Computed values

Calculations on the pre-reaction complex of the gas-phase protolysis In(CH3)3 + CH3CH(CH3)OH → In(CH3CH(CH3)O)(CH3)2 + CH4 (spin-zero state) with ωB97X-D3(BJ) yield an In-C bond length (bond that breaks during the reaction) of 2.17 angstrom, an indium-carbon bond order from Mayer analysis for the bond that the reaction breaks of 1.03, a H-O bond length (bond that breaks during the reaction) of 0.97 angstrom, a hydrogen-oxygen bond order from Mayer analysis for the bond that the reaction breaks of 0.95, a distance between the In and O atoms that become bonded in the reaction of 2.41 angstrom and a Mayer bond order of the In–O bond formed in the reaction of 0.19.